Compound & Space group & Theory & Magnetic moment [μB/atom] \\
\hline
MgCe2Cu2 & P4/mbm & PBEsol & 0.13 \\